With r²SCAN+SOC, we obtain for the (010) surface of TiTaMo2 in Cmcm (8.9 Å film) a surface energy γ of 2.5 J/m2.